Computed values

Formula, Space group, Case, Theory, Remark, Result
a-InGaZnO₄ model prepared by cooling at 270 K/ps, -, "Zn atom (neighbours O at 1.92, 2.07, 2.07, 2.09 and 2.12 Å; nearest metal Zn at 3.02 Å; 4.39 Å from the defect) at interstitial H (charge 0; as H on metal; nearest metals Zn at 1.8 Å, Ga at 2.0 Å, Zn at 2.7 Å, In at 3.1 Å and Ga at 3.1 Å)", HSE06 on r²SCAN geometries, a learned potential made the glass; the structure isn't a minimum in HSE06; the isotropic part lacks core polarization; this form is never the stable one in HSE06, isotropic ⁶⁷Zn hyperfine coupling -3.1 MHz; principal ⁶⁷Zn hyperfine value (smallest in size) -2.1 MHz; principal ⁶⁷Zn hyperfine value (middle in size) -3.1 MHz; principal ⁶⁷Zn hyperfine value (largest in size) -3.9 MHz
SiH(a) → H(a) + Si(a) on the Ir(211) surface predosed with fluorine to a coverage of 14.6 atoms/nm², -, A = 1.09 nm², rev-vdW-DF2, "the layer has a lower arrangement that the search missed; the layer rearranges into a higher form than its reference, and a lower one may exist; a reactant or product has no intact minimum", Si-H distance in the transition state (breaking bond) 2.66 Å; magnitude of the transition state's imaginary frequency (rigid slab) 438 cm-1; net Bader charge on the adsorbate in the transition state 1.13 e
zinc blende GeSi, -, O incorporated on the Ge sublattice, r2SCAN meta-GGA, -, Bader charge of the O atom (defect charge 0) -1.70 e; Bader charge of the O atom (defect charge -1) -1.71 e
the reaction Mo(acac)* → Mo* + acac* on Mo(110), -, acac: acetylacetonate, r²SCAN+rVV10//rev-vdW-DF2, this method puts whole depositions too far uphill, reaction energy (each species adsorbed separately) -0.18 eV
"COOH* → CO* + OH* on TaN(101̄1) (ε phase, N-term.)", -, -, harmonic transition-state theory on optB88-vdW//rev-vdW-DF2, the same calculation in rev-vdW-DF2 missed its lab check on barriers, "log10 of the forward rate constant in s⁻¹ (200 °C) 7.4; log10 of the forward rate constant in s⁻¹ (300 °C) 8.5; log10 of the forward rate constant in s⁻¹ (400 °C) 9.2; log10 of the backward rate constant in s⁻¹ (300 °C, per site at unit coverages) -1.0"
reaction AlH2(hfac)* → AlH(hfac)* + H* on Rh(111), -, hfac: hexafluoroacetylacetonate, harmonic transition-state theory on r²SCAN+rVV10//rev-vdW-DF2, "the same calculation in rev-vdW-DF2 missed its lab check on barriers; the barrier may be too low, as DFT didn't follow the whole path; the slab's lower magnetic state isn't used", "log10 of the forward rate constant in s⁻¹ (200 °C) 13.0; log10 of the forward rate constant in s⁻¹ (300 °C) 13.0; log10 of the forward rate constant in s⁻¹ (400 °C) 13.0; log10 of the backward rate constant in s⁻¹ (300 °C, per site at unit coverages) 6.1; log10 of the reaction probability per collision from the gas (300 °C) 0.0"
interfacial Sn in a coherent heterostructure of Cu(111) and two h-BN layers, -, "interfacial solute density of one atom per 0.66 nm², 1:1 surface cells in coincidence at 0°, BN side strained by 0.7% and 0.7%", r²SCAN+rVV10, "not checked against measurements; an idealized interface, with no sites tried inside the BN", segregation energy from a substitutional site in bulk Cu (negative if bound) (most stable site) -1.11 eV
a-SiO₂ with an OH site density of 4.1 sites/nm², -, "reaction [C4H9O3P]H* + Hf(NMe2)4 → [C4H9O3P]Hf(NMe2)3* + HNMe2 (Hf(NMe2)4 = tetrakis(dimethylamido)hafnium) at a full inhibitor layer of butylphosphonic acid (bound by BuPO3H2 + OH* → PC4H10O3* + H2O; 3.4 per nm²), less one molecule per cell,, 1.45 nm² surface unit cell, gas-phase pressure of 10 Pa", transition-state theory on r²SCAN+rVV10, not checked against measurements; an upper limit; one patch of a glass that a learned potential made; the slab has a lower form; with estimated vibrations, log10 of the reaction probability per collision (250 °C) 0.0
gas-phase dissociative electron attachment e⁻ + ZnMe2(PH3) → ZnMe(PH3)⁻ (as loosely held pieces) + CH3, -, -, r²SCAN-D4//ωB97X-D3(BJ), not checked against measurements, thermochemical threshold energy at 0 K 2.15 eV
gas-phase dissociation CoCl2(py)⁻ → CoCl(py) + Cl⁻, -, py: pyridine, ωB97M-V//ωB97X-D3(BJ), not checked against measurements, dissociation energy at 0 K 1.62 eV
layered hexagonal (held flat) AlN with Sb on 16.7% of the cation sites, -, "stress-free, one quasi-random Al40Sb8N48 cell", HSE06 on r²SCAN+rVV10 geometries, not checked against measurements, highest filled level relative to the wurtzite phase's (aligned at the anions) -0.20 eV; lowest empty level relative to the wurtzite phase's (aligned at the anions) 0.04 eV
amorphous In-Ga-Zn oxide (In:Ga:Zn = 2:1:1), -, hydroxyl's H at interstitial H (charge +1), r2SCAN meta-GGA, "such values missed their lab check, which had only other elements; a learned potential made the glass; some sites aren't minima in HSE06; some sites include a lasting rearrangement of the glass", size of the quadrupole coupling C_Q of ²H (mean over 27 sites) 0.228 MHz; size of the quadrupole coupling C_Q of ²H (lowest of 27 sites) 0.142 MHz; size of the quadrupole coupling C_Q of ²H (highest of 27 sites) 0.299 MHz; scatter (1σ) of the size of the quadrupole coupling C_Q of ²H (over 27 sites) 0.050 MHz; size of the quadrupole coupling C_Q of ²H (mean over the 6 sites where its O is bonded to 2 In and 1 Zn) 0.232 MHz; size of the quadrupole coupling C_Q of ²H (mean over the 7 sites where its O is bonded to 3 In) 0.260 MHz
monoclinic (P21/c) ZrO2 with S on 3.12% of the anion sites, -, Zr₃₂O₆₂S₂ cell at its equilibrium lattice parameters, r²SCAN+rVV10, -, mean Born effective charge of Zr 5.32 e; mean Born effective charge of O -2.68 e; mean Born effective charge of S -2.02 e
BaPd2As2, P4/mmm, r2SCAN structure, r²SCAN + Boltzmann transport with a constant mean free path, this method missed its lab check, ordinary weak-field Hall coefficient at 295 K (negative if electron-like) (field along a) 2.21 ×10⁻¹⁰ m³/C; ordinary weak-field Hall coefficient at 295 K (negative if electron-like) (field along c) -0.191 ×10⁻¹⁰ m³/C; ordinary weak-field Hall coefficient at 295 K (negative if electron-like) (averaged over directions) 1.41 ×10⁻¹⁰ m³/C
an isolated pair of neutral N and Hg atoms, -, lowest electronic state found, scalar-relativistic r²SCAN, -, highest occupied orbital energy (1.1 Å apart) -5.06 eV; highest occupied orbital energy (1.2 Å apart) -5.20 eV; highest occupied orbital energy (1.3 Å apart) -5.30 eV; highest occupied orbital energy (1.4 Å apart) -5.35 eV; highest occupied orbital energy (1.5 Å apart) -5.33 eV; highest occupied orbital energy (1.6 Å apart) -5.27 eV
gas-phase dissociative electron attachment e⁻ + n-C4F9 → C2F5 + C2F4⁻, -, parent molecule: nonafluorobutyl radical, PBE0-D3(BJ)//ωB97X-D3(BJ), not checked against measurements, thermochemical threshold energy at 0 K 1.52 eV
"a 4-atom Au cluster on Ru(0001), with a full layer of H in fcc hollows", -, "lowest form found, unreacted with the surface", r²SCAN+rVV10, this method missed its lab check; rests on an intact structure that is metastable against reacting with the surface, binding energy per atom against isolated adatoms (positive if bound) 0.67 eV; energy to detach one atom as an isolated adatom 1.04 eV; energy to split into adsorbed clusters of 2 and 2 atoms 2.39 eV
HZO, "P2₁, monoclinic", "W incorporated on the Zr sublattice, chemically ordered alloy, growth conditions giving the lowest formation energy, Δμ(W) = 0 eV, Δμ(Zr) = -4.94 eV with respect to elemental W and Zr", r²SCAN with HSE06 band edges, not checked against measurements, formation energy with Fermi level at valence band top (charge +2) -5.48 eV; formation energy with Fermi level at valence band top (charge +1) -2.43 eV; formation energy with Fermi level at valence band top (charge 0) 0.91 eV; formation energy with Fermi level at valence band top (charge -1) 5.96 eV; formation energy with Fermi level at valence band top (charge -2) 10.55 eV; formation energy with Fermi level at valence band top (charge -3) 15.41 eV
4H-SiC, P63mc, "vacancy of Si, on the quasi-cubic site of Si, net spin 3 μB at charge -1 and 2 μB at charge -2, in a metastable form at charge -1", HSE06 hybrid DFT, -, transition level above valence band (-1/-2) 2.39 eV; transition level below conduction band (-1/-2) 0.75 eV
B2 ScCu, "Pm3̄m, cubic", -, RPBE, not checked against measurements, Fermi surface area summed over both spins 30.6 Å⁻²; mean Fermi velocity 5.17 ×10⁵ m/s; density of states at the Fermi level 0.679 states/(eV atom)
a-SiO_x with x = 1.5 (simulation cell: Si₄₄O₆₆), -, "reaction Si-O + H2O → Si-OH + H-O of one molecule with one Si-O bond, one Si–O–Si linkage of 141° picked for low TS energy, reacting bond 1.64 Å, with 3 O and 1 Si on the attacked Si and 2 Si on the leaving O", rev-vdW-DF2 on r²SCAN+rVV10 geometries, not checked against measurements; the glass is a bond-switching model, energy of the molecule beside the bond before it reacts (relative to the free gas and the empty glass) -0.36 eV
rutile GeO2, P42/mnm, "Cu on Ge's site, charge -1, spin 1, about D2h symmetry, nucleus: O with 2 Ge at 1.84 Å and 1 Cu at 1.96 Å, 1.96 Å from the atom with the most spin, mean of 2 alike", DD-PBE0 on HSE06 geometries, -, isotropic ¹⁷O hyperfine coupling a -42.7 MHz; axial ¹⁷O hyperfine coupling b (A∥ = a + 2b) -10.0 MHz; quadrupole coupling eQVzz/h of ¹⁷O 8.39 MHz; net spin on the atom (in its Voronoi cell) 0.109 electrons
atomic Cl adsorbed on amorphous Al2O3 with 7.2 F per nm², -, coverage 0.90 per nm², ωB97M-V//r²SCAN+rVV10, "not checked against measurements; one small patch, and a learned potential made the glass; the surface is metastable, as it has a lower form; a bond of the surface opens", adsorption energy (negative if bound) -0.57 eV; adsorption energy (against half a free Cl2 molecule) 0.68 eV
Si-for-Sn substitution in a freestanding 1T-phase SnSe₂ monolayer, -, -, HSE06 hybrid DFT, the defect holds the carrier little better than the perfect sheet does; one charge is never the lowest in HSE06 (negative U); such values missed their lab check, transition level above valence band (+1/0) -0.12 eV; transition level below conduction band (+1/0) 1.65 eV; transition level relative to the vacuum level (+1/0) -6.70 eV
beta-silicon nitride, -, "missing Si atom, ground-state structure at each charge state q", r2SCAN meta-GGA, not checked against measurements, relaxation volume (charge 0) -1.3 Å³
Si₄₆N₃₂C₂₆H₂₈ model of a-SiCN:H at 21 at% H, -, "one HF molecule, energetically preferred site in one glass model, centered 2.07 Å from the nearest atom of the unperturbed network, closest approach H–N at 1.44 Å", r²SCAN on r²SCAN+rVV10 geometries, "not checked against measurements; the glass is a bond-switching model; for the intact gas, which may also react with the glass", "solution energy (from the free gas, negative if bound) -0.78 eV"
"atomic F/Nb(110), clean surface", -, 0.81 adsorbates per nm², RPBE, -, shortest bond from adsorbate F to surface Nb 2.27 Å
boron nitride, "F4̄3m, cubic", "slip by 1/6[112̄] on the (111) plane, slip between the narrowly spaced planes (glide set), 2×10²⁰ valence-band holes per cubic centimetre", PBEsol on r²SCAN geometries, not checked against measurements, unstable stacking fault energy (relaxed only along the normal) 3469 mJ/m²; fault energy after the whole slip (relaxed only along the normal) 176 mJ/m²
gas-phase ligand-exchange reaction InF₃ + Zn(C₂H₅)₂ → In(C₂H₅)F₂ + Zn(C₂H₅)F, -, -, ωB97X-D3(BJ), -, In-F distance (reacting bond in the first reactant) 1.92 Å; In-F Mayer bond order (reacting bond in the first reactant) 0.91; Hirshfeld charge on the In in the first reactant 0.99 e; Zn-C distance (reacting bond in the second reactant) 1.96 Å; Zn-C Mayer bond order (reacting bond in the second reactant) 0.97; Hirshfeld charge on the Zn in the second reactant 0.48 e
Si dangling bond (backed by two Si and one O) with B in place of the Si near the interface of Al2O3 on Si(001), -, 0.6 Å into the silicon from its lower (001) interface with Al₂O₃ (interface 2), HISS, one site in one model; shallow levels aren't counted, stable charge across the gap of Si 0.00 e
formation of SiHCl* and an adsorbed hydrogen atom from SiH₂Cl* on silicon-terminated C49-type TiSi₂(021) (Miller indices for a < c < b), -, -, harmonic transition-state theory on optB88-vdW//rev-vdW-DF2, "the same calculation in rev-vdW-DF2 missed its lab check on barriers; the barrier may be too low, as DFT didn't follow the whole path", "log10 of the forward rate constant in s⁻¹ (200 °C) 7.9; log10 of the forward rate constant in s⁻¹ (300 °C) 8.8; log10 of the forward rate constant in s⁻¹ (400 °C) 9.5; log10 of the backward rate constant in s⁻¹ (300 °C, per site at unit coverages) 7.5"
a-HfO₂ with an OH site density of 6.7 sites/nm², -, "reaction Ru(tmm)(CO)3 → Ru(tmm)(CO)2* + CO (Ru(tmm)(CO)3 = tricarbonyl(trimethylenemethane)ruthenium) at a full inhibitor layer of butylphosphonic acid (bound by BuPO3H2 + OH* → PC4H10O3* + H2O; 3.3 per nm²), less one molecule per cell,, 1.19 nm² surface unit cell, gas-phase pressure of 10 Pa", transition-state theory on rev-vdW-DF2//r²SCAN+rVV10, not checked against measurements; an unconfirmed saddle; one patch of a glass that a learned potential made; with estimated vibrations, log10 of the rate constant of the reaction from the adsorbed state in s⁻¹ (250 °C) -8.7